DFT results

| formula | space group | theory | remark | ΔE_mix vs. P4/mmm CdSnSe2 and P4/mmm GeSnSe2 [meV atom⁻¹] |
|---|---|---|---|---|
| monoclinic CdGe2Sn3Se6 | C2/m, #12 | r²SCAN | doubtful: the cell and its end members may not have kept one structure | 3.806 |